Simulation summary

Compound  Space group  Functional  ΔE$_f$ [eV per atom]
BaLi$_2$Te$_2$  P$\bar{3}$m1, #164  HSEsol  -1.5
PdFeLiF$_6$  P$\bar{3}$1c, #163  r²SCAN  -2.4